tetragonal Ag$_3$SbS$_4$ (I$\bar{4}$2m, tetragonal) / DFT-r2SCAN / maximum TSM electromechanical coupling k²: 10.8 % / max. e31,f (clamped film): 0.52 C m⁻² / max. energy harvesting FoM: 2.7 GPa
trigonal SrTiIrO$_6$ (P312, trigonal) / r2SCAN and HSE06 / maximum TSM electromechanical coupling k²: 1.8 % / max. e31,f (clamped film): 0.84 C m⁻² / max. energy harvesting FoM: 2.2 GPa
triclinic Gd$_3$Y$_5$O$_{12}$ (P1, triclinic) / r2SCAN and HSE06 / maximum TSM electromechanical coupling k²: 0.0 % / max. e31,f (clamped film): 0.01 C m⁻² / max. energy harvesting FoM: 0 GPa
wurtzite AlSb (P63mc) / r2SCAN+rVV10 and r2SCAN / maximum TSM electromechanical coupling k²: 0.0 % / max. e31,f (clamped film): 0.04 C m⁻² / max. energy harvesting FoM: 0 GPa
Sr7H12Cl2 (P-6) / DFT-r2SCAN / maximum TSM electromechanical coupling k²: 0.6 % / max. e31,f (clamped film): 0.15 C m⁻² / max. energy harvesting FoM: 0.28 GPa
rhombohedral Mg$_2$ScSbO$_6$ (R3, rhombohedral) / DFT-r2SCAN / maximum TSM electromechanical coupling k²: 0.6 % / max. e31,f (clamped film): 0.39 C m⁻² / max. energy harvesting FoM: 1.4 GPa
Sm(HCO2)3 (R3m) / DFT-r2SCAN / maximum TSM electromechanical coupling k²: 3.7 % / max. e31,f (clamped film): 0.38 C m⁻² / max. energy harvesting FoM: 2.1 GPa
half-Heusler ScRhTe / DFT-r2SCAN / maximum TSM electromechanical coupling k²: 0.6 % / max. e31,f (clamped film): 0.29 C m⁻² / max. energy harvesting FoM: 0.47 GPa